Relaxed structures from a DFT study of In on Hf's site near the interface of amorphous HfO2 on amorphous InGaZn4O7

They can include metastable forms and reference structures, such as a clean host or a free molecule. Learned potentials proposed many of the starting structures, and made any amorphous part.

A periodic cell (Ga22Hf79In23O314Zn88, charge +1), relaxed in HSE06:
526
Lattice="11 11 0 -11 11 0 0 0 26.5684" pbc="T T T"
O -6.598 8.635 0.108
O 4.382 8.633 0.148
O -0.024 7.143 0.502
O -0.044 18.12 0.546
O 2.96 17.497 0.642
O 2.941 6.53 0.666
O -1.248 9.515 0.775
In 1.489 13.514 0.844
In 1.465 2.497 0.867
O -4.191 8.976 0.857
O 6.78 8.976 0.909
O -1.28 20.498 0.875
Zn 0.221 10.774 1.03
Zn 0.169 21.782 1.049
Zn -3.634 7.104 1.062
Zn -3.654 18.104 1.101
O -4.812 5.554 1.309
O -4.833 16.549 1.31
Zn -8.135 8.39 1.388
Zn -5.081 12.795 1.397
Zn 5.9 12.804 1.425
O 1.311 4.469 1.476
Zn 2.872 8.392 1.464
O -9.131 9.974 1.515
In -2.977 10.517 1.503
O -5.835 10.985 1.481
O 5.158 10.991 1.519
O 1.321 15.481 1.462
O 1.859 9.961 1.632
In 7.994 10.517 1.562
Zn 4.426 17.018 1.935
O -0.134 1.577 2.031
Zn 4.422 6.043 1.957
O -0.107 12.588 1.986
Zn -0.81 7.923 2.136
Zn -7.665 11.073 2.171
Zn 3.333 11.08 2.21
O -3.148 12.429 2.234
Zn -0.818 18.92 2.186
O 7.815 12.434 2.293
Zn -5.423 9.18 2.431
Zn 5.557 9.162 2.496
O -8.372 12.867 2.489
O 2.635 12.886 2.482
O -5.587 14.211 2.586
O 5.39 14.252 2.581
O -2.103 4.115 2.693
Zn -4.081 4.376 2.703
O -2.546 7.239 2.747
Ga -1.676 13.364 2.729
O -2.101 15.121 2.676
Zn -4.083 15.368 2.692
Ga -1.696 2.354 2.773
O -6.719 7.837 2.807
O -2.56 18.238 2.781
O 4.266 7.819 2.883
Zn 1.49 5.174 3.222
Zn 1.488 16.179 3.22
O -3.924 9.966 3.531
O 3.47 5.432 3.615
O 0.12 6.501 3.648
O 7.068 9.957 3.575
O 3.468 16.467 3.621
Zn 0.992 1.851 3.733
Zn 0.998 12.851 3.72
In -7.252 14.214 3.731
In 3.744 14.232 3.747
O 0.122 17.496 3.67
O -0.735 9.165 3.885
O -0.713 20.155 3.932
O -6.999 10.563 4.009
O 4 10.584 4.049
In -1.947 5.702 4.114
In -1.954 16.692 4.122
O 1.74 3.534 4.445
Zn -2.788 8.642 4.358
Zn 8.225 8.648 4.408
Zn -5.202 11.21 4.388
Zn 5.801 11.225 4.405
O 1.74 14.539 4.446
O -1.036 1.87 4.508
O -1.024 12.877 4.468
Ga 3.722 18.141 4.487
O -3.907 4.883 4.627
Ga 3.657 7.071 4.575
O 2.199 8.337 4.602
O -3.91 15.87 4.617
O 2.223 19.331 4.624
Zn -0.864 10.936 4.689
Zn 10.15 10.93 4.726
Ga 0.404 7.949 4.756
Ga 0.426 18.928 4.79
O -5.985 13.068 5.04
O 5.025 13.085 5.043
O -9.711 11.306 5.109
O 1.274 11.297 5.106
Ga -8.251 10.037 5.179
Ga 2.735 10.023 5.183
Zn -4.642 14.363 5.49
Zn 6.369 14.376 5.505
O -2.717 7.194 5.646
O -5.934 7.407 5.688
O 5.054 7.387 5.718
O -2.722 18.178 5.671
Zn 1.043 4.673 5.927
O -0.96 4.956 5.857
Zn 1.015 15.639 5.949
O -0.978 15.934 5.861
Zn -1.436 3.058 6.098
Zn -4.474 6.148 6.088
O 8.913 10.431 6.127
O -2.074 10.459 6.115
Zn -1.444 14.037 6.08
Zn -4.472 17.139 6.078
O 2.357 6.065 6.316
O -4.965 10.857 6.377
O 6.018 10.859 6.397
O 2.265 17.009 6.444
O 0.07 7.933 6.557
O 0.057 18.917 6.582
Ga 1.192 1.343 6.666
Ga 1.182 12.317 6.672
O -3.232 13.425 6.744
Zn -5.643 9 6.763
Zn 5.374 8.988 6.759
Zn -6.328 12.293 6.77
Zn 4.666 12.316 6.772
O 7.768 13.427 6.752
O 0.45 2.979 6.935
O 3.3 9.491 6.893
O -7.648 9.579 6.884
Ga 7.693 11.517 6.949
O -5.631 15.515 6.898
O 5.353 15.515 6.909
Ga -3.305 11.519 6.952
O 0.429 13.945 6.954
In -1.542 6.56 7.308
Zn -0.825 9.56 7.338
In -1.537 17.541 7.326
O 2.854 12.115 7.418
O -8.145 12.165 7.436
Zn -0.82 20.553 7.365
Zn 3.712 5.292 7.494
Zn 3.686 16.26 7.517
Zn 1.986 7.631 7.55
O 0.152 0.26 7.733
Zn 1.902 18.539 7.653
O 0.156 11.244 7.761
O -3.379 5.535 7.99
O -3.355 16.514 8.004
O -4.674 8.34 8.369
O 6.366 8.338 8.363
In -4.41 14.654 8.422
In 6.575 14.658 8.435
Ga -8.334 10.447 8.468
Ga 2.667 10.429 8.477
O -5.741 13.017 8.503
O 5.239 13.018 8.517
Zn 0.64 3.883 8.728
O -0.339 5.565 8.737
O -1.622 8.384 8.725
O -3.282 11.258 8.761
O 7.711 11.257 8.757
Zn 0.637 14.857 8.751
O -0.342 16.536 8.761
O -1.596 19.378 8.76
O 2.606 4.14 8.916
O 3.513 6.875 8.873
O 1.491 9.034 8.866
O 3.496 17.861 8.916
O 1.487 20.049 8.85
O 2.6 15.108 8.951
Zn -7.675 13.346 9.2
Zn 3.323 13.326 9.24
Zn 4.653 8.335 9.447
Ga 0.25 0.904 9.461
Zn -6.392 8.348 9.476
Ga 0.276 11.889 9.486
In -4.286 6.446 9.616
O 4.223 10.233 9.581
O -6.803 10.25 9.603
Zn -5.257 11.531 9.619
Zn 5.777 11.505 9.576
In -4.237 17.442 9.622
O -0.299 2.577 9.827
In -3.32 9.331 9.783
In 7.724 9.332 9.803
O -8.953 11.745 9.846
O 2.076 11.732 9.853
O -0.248 13.555 9.908
O -5.634 15.892 10.039
O 5.349 15.875 10.054
In -0.096 8.895 10.242
In -0.057 19.923 10.295
O -0.846 10.834 10.424
O 10.117 10.853 10.396
Zn -2.74 12.363 10.439
Zn 8.256 12.351 10.446
O -3.623 14.123 10.411
O 7.359 14.111 10.412
In 3.321 5.488 10.456
Ga -0.751 5.898 10.467
In 3.297 16.461 10.486
Ga -0.721 16.888 10.499
O -2.596 6.099 10.883
O -4.963 7.967 10.865
O 6.078 7.97 10.857
O -2.568 17.094 10.917
O -6.935 13.105 11.038
O 0.477 7.115 11.096
O -4.085 10.986 11.098
O 6.913 10.969 11.096
O 4.049 13.082 11.084
O 0.526 18.104 11.064
Zn 5.559 14.324 11.378
Zn -5.427 14.35 11.361
O -2.109 8.832 11.463
In -7.693 10.983 11.528
In 3.4 10.975 11.513
O -2.07 19.841 11.499
Zn -2.598 4.256 11.649
O -0.597 4.548 11.726
Zn -2.568 15.241 11.665
Zn -0.239 2.623 11.784
O -0.568 15.524 11.764
O -9.419 9.795 11.936
O 1.671 9.786 11.913
Zn -0.207 13.587 11.873
O 2.288 4.628 12.092
O 3.716 6.897 12.084
Zn 2.056 7.921 12.124
O 2.286 15.539 12.124
O 3.688 17.868 12.113
Zn -1.675 10.587 12.211
Zn 9.395 10.604 12.24
Zn 2.039 18.943 12.168
O -1.919 12.592 12.317
O 9.076 12.598 12.306
Zn -8.251 13.689 12.397
Zn -2.738 7.362 12.543
Ga 5.17 7.954 12.534
Zn 2.744 13.619 12.516
Ga -5.86 7.944 12.564
O -6.316 9.729 12.554
O 4.723 9.732 12.586
Zn -2.719 18.373 12.569
Zn -4.685 10.816 12.932
O 1.033 1.837 12.977
Zn 6.364 10.788 12.951
Zn 0.541 5.48 13.068
Zn 0.568 16.425 13.117
O 0.975 12.752 13.2
O -5.847 15.023 13.168
O 5.115 14.995 13.183
O -4.499 7.015 13.434
O -7.229 11.954 13.444
O 6.493 7.042 13.46
Zn 1.032 10.755 13.52
O 3.734 11.941 13.471
O -2.843 4.103 13.575
Zn 3.485 5.125 13.632
O -2.805 15.1 13.596
Zn 3.489 16.135 13.601
Zn -9.992 10.875 13.69
O 1.369 7.196 13.786
O -0.82 9.992 13.842
O -4.428 12.629 13.819
O 6.534 12.616 13.797
O 1.355 18.132 13.781
O -1.465 6.666 13.882
Ga -2.696 13.276 13.904
Ga 8.262 13.271 13.877
O -1.467 17.645 13.903
O -0.823 20.981 13.886
Zn -4.544 5.064 14.03
Zn -4.511 16.081 14.012
O -3.86 9.61 14.246
Zn -0.301 8.142 14.333
O 7.156 9.591 14.286
Zn -0.292 19.127 14.336
O 2.961 3.216 14.395
O 2.919 14.16 14.51
O -0.064 4.29 14.631
Zn -6.952 10.294 14.604
O -6.509 8.257 14.721
Zn 4.015 10.313 14.672
Hf -6.18 13.266 14.68
Hf 4.816 13.254 14.714
O -0.032 15.252 14.71
O 4.42 8.303 14.775
O -8.844 9.758 14.888
Hf 1.141 2.712 14.987
O 2.04 9.934 15.006
O -1.606 12.538 15.21
O 9.3 12.533 15.195
Hf 1.116 13.684 15.151
Hf -1.73 5.25 15.343
Hf -2.3 10.372 15.324
O 3.067 5.81 15.448
Hf 2.545 7.747 15.424
Hf 8.715 10.344 15.382
Hf -1.724 16.252 15.374
O 3.133 16.82 15.383
Hf 2.543 18.76 15.408
Hf -4.547 7.859 15.506
Hf 6.493 7.865 15.542
O -3.731 5.927 15.634
O -10.041 11.885 15.604
O -3.727 16.901 15.634
O -6.257 11.728 16.026
O -5.898 14.813 16.028
O 5.162 14.822 16.012
O -2.571 8.395 16.061
O 4.718 11.737 16.067
O -2.555 19.355 16.119
O -2.802 3.765 16.231
O 0.604 8.032 16.183
O 0.619 18.963 16.159
O -2.789 14.749 16.265
O -3.502 11.515 16.487
O 7.495 11.498 16.52
O 1.099 12.192 16.54
O -0.787 10.053 16.56
O -0.781 21.012 16.629
O 1.829 3.342 16.805
Hf -9.721 10.305 16.873
O 1.841 14.546 16.876
O -5.676 6.584 16.988
O 5.374 6.599 17.014
O -5.139 9.126 16.991
O 5.849 9.133 16.989
Hf 1.222 10.181 16.966
Hf 3.379 4.665 17.136
O -1.187 6.056 17.118
Hf 3.444 15.761 17.088
O -1.189 17.031 17.149
O -8.124 8.8 17.185
O 2.844 8.779 17.218
Hf 8.714 13.06 17.243
Hf -2.312 13.042 17.278
Hf -4.389 4.726 17.383
Hf -1.046 8.063 17.405
Hf -4.407 15.737 17.391
Hf -0.927 19.051 17.47
Hf -5.182 11.099 17.65
Hf 5.832 11.107 17.704
O -0.758 3.527 18.067
O -9.062 11.717 18.075
O -0.71 14.51 18.105
Hf -6.55 7.958 18.177
Hf 4.483 7.983 18.197
O -0.833 1.048 18.287
O 2.961 6.244 18.332
O -0.878 12.032 18.337
O 7.279 13.943 18.349
O 2.962 17.269 18.327
Hf 0.88 13.323 18.427
O -3.775 13.906 18.353
Hf 0.902 2.322 18.511
O -6.128 15.276 18.495
O 4.888 15.306 18.488
O 0.165 9.365 18.63
O 0.297 20.406 18.649
O 1.995 11.298 18.702
O -3.323 16.837 18.75
O -3.326 5.867 18.75
O -2.354 8.682 18.872
O -3.5 11.374 18.942
O -2.28 19.688 18.908
O -6.269 9.899 18.95
O 4.775 9.879 18.967
O 7.536 11.364 18.961
O 2.317 3.812 19.205
Hf -1.479 5.072 19.215
O -5.932 12.503 19.202
O 5.127 12.578 19.158
Hf -1.452 16.14 19.207
O 2.289 14.77 19.289
O 0.279 17.857 19.337
O 0.327 6.913 19.425
Hf -1.687 10.606 19.567
Hf 9.366 10.616 19.568
O -5.402 7.422 19.818
O 5.623 7.428 19.84
O 2.177 10.563 19.934
Hf 1.871 5.678 20.092
Hf -6.831 14.235 20.089
Hf 4.185 14.235 20.066
Hf 1.832 16.662 20.098
Hf -3.375 7.655 20.269
Hf 7.648 7.712 20.301
Hf 0.968 8.684 20.339
Hf -3.816 13.009 20.336
Hf 7.199 13.004 20.328
O -2.362 3.658 20.411
O -2.363 14.646 20.367
Hf 1.053 19.762 20.37
O 0.638 2.009 20.517
O -8.617 10.305 20.541
Hf -6.666 10.975 20.544
O 0.578 13.014 20.46
O 2.735 7.671 20.606
In 4.383 11.009 20.589
O 2.727 18.575 20.632
O -0.048 4.675 20.71
O -0.079 15.693 20.749
O 8.993 12.137 20.834
O -2.016 6.407 20.917
O -2.049 12.117 20.865
O -2.026 17.42 20.928
O -0.151 10.345 21.007
O -5.127 14.432 21.11
O 5.887 14.429 21.116
O -0.12 21.349 21.06
O 3.566 5.024 21.166
O -2.68 9.508 21.248
O -7.682 12.665 21.182
O 3.279 12.684 21.154
O 3.582 16.046 21.184
O 8.374 9.52 21.272
O -4.855 11.51 21.402
O 6.237 11.542 21.439
Hf -1.002 13.751 21.545
Hf -0.981 2.729 21.577
Hf -6.332 7.365 21.658
Hf 4.685 7.457 21.674
Hf -9.431 11.698 21.827
Hf 1.551 11.76 21.774
O -6.31 9.44 21.872
O -0.113 8.013 22.031
O 4.652 9.457 21.985
O -4.31 7.982 22.137
O -0.053 18.995 22.066
O 6.698 8.036 22.16
O 1.392 5.996 22.285
O 1.393 16.95 22.314
Hf -0.768 5.887 22.446
Hf -0.787 16.903 22.467
O 5.748 5.924 22.638
O 1.791 9.749 22.649
O -3.179 13.55 22.643
O -5.262 5.89 22.654
Hf -4.453 10.039 22.71
Hf 6.554 10.083 22.74
O 7.863 13.541 22.674
Hf -1.188 9.88 22.765
Hf -1.145 20.853 22.835
O -0.149 1.195 22.932
O -0.128 12.184 22.909
O 1.779 3.363 23.038
O -9.343 9.736 22.996
O 1.74 14.295 22.968
Hf -4.462 15.106 22.961
Hf 6.551 15.075 22.963
Hf 2.97 15.716 23.133
O -0.692 3.954 23.187
Hf 3.011 4.789 23.153
O -0.708 14.943 23.189
O 3.515 7.17 23.32
O -2.723 5.505 23.416
Hf 1.512 7.798 23.375
O -2.728 16.506 23.428
O 3.55 18.263 23.354
O -2.744 10.906 23.525
Hf 1.527 18.727 23.458
O 8.275 10.883 23.57
O -6.369 14.529 23.64
O 4.625 14.505 23.632
O 2.396 12.019 23.7
O -2.207 8.327 23.783
O -8.669 12.03 23.771
O -2.17 19.268 23.783
Hf -3.897 7.082 24.078
Hf 7.097 7.097 24.092
O -5.286 11.594 24.201
O 5.728 11.604 24.235
O -0.025 6.75 24.416
Hf 0.569 2.5 24.482
O -4.977 8.888 24.477
O 6.022 8.887 24.519
O -0.061 9.567 24.512
Hf 0.538 13.502 24.471
O -0.038 17.725 24.476
Hf -3.26 12.53 24.619
Hf 7.777 12.519 24.654
O -0.21 20.654 24.712
Hf -6.959 12.918 24.837
Hf 4.083 12.909 24.842
Zn -1.853 4.152 24.884
O 2.491 5.657 24.929
Hf 1.889 10.495 24.875
O -3.812 14.598 24.949
Zn -1.864 15.149 24.887
O 2.472 16.671 24.872
Hf -9.163 10.45 24.982
O 7.189 14.588 24.96
O -1.445 2.115 25.096
O 2.247 8.497 25.14
O -1.46 13.095 25.065
O 5.585 6.139 25.247
O -5.391 6.141 25.259
O 2.156 19.427 25.27
Hf -7.087 7.177 25.455
Hf 3.893 7.188 25.463
O 2.401 2.886 25.638
Hf -1.126 8.107 25.579
O 2.386 13.878 25.589
Hf -1.148 19.099 25.64
O -0.012 4.124 25.731
O -7.339 11.042 25.722
O 3.654 11.044 25.734
O -0.014 15.111 25.735
O -2.762 6.986 25.873
O -2.811 18.006 25.903
O 0.812 0.875 26.047
Hf -5.447 10.205 26.028
O 0.834 11.829 25.988
Hf 5.551 10.189 26.075
Zn -5.099 15.418 26.243
O -3.72 11.398 26.271
O 7.281 11.395 26.311
O -5.869 13.604 26.344
Zn 5.924 15.415 26.253
Hf 1.105 5.629 26.42
O 5.115 13.618 26.368
Hf 1.097 16.646 26.402
